Simulation summary

At the PBE+U level, trigonal NdCoSeO6 in P-31c (remark: 4f levels left out) shows a calculated gap between filled and empty bands at the mesh's k-points, which can be wider than the band gap (0 if under 0.1 eV) of 2.41 eV. At the PBE+D3(BJ) level, hexagonal ordered GaTe0.5Se0.5 in P-6m2 (uniaxial strain ε = -0.8% along [1-100]) shows a volume of 27 Å³/atom.